AlNaS2 [No. 166]
functional: DFT-r2SCAN
hole conductivity effective mass (directional harmonic mean): 0.793 m0

WTi2C2 [No. 160]
functional: DFT-PBEsol
formation energy: -0.69 eV per atom